Compound, System, Method, Remark, E_ads of the molecule (negative = bound) [eV]
pristine TiN(100), "MoO2Cl2 adsorbed on a full inhibitor layer of CF3COOH (bound by CF3COOH → C2O2F3* + ½ H2; 5.6 per nm²), A = 1.78 nm² per cell", optB88-vdW//r²SCAN+rVV10, not checked against measurements, -0.35
amorphous Ta2O5 surface bearing 4.7 OH groups per nm², "bis(acetylacetonato)dicarbonylruthenium adsorbed, A = 1.27 nm² per cell", HSE06-D3(BJ)//r²SCAN+rVV10, not checked against measurements; crowded by its periodic images; one patch of a glass that a learned potential made; the slab has a lower form, -1.90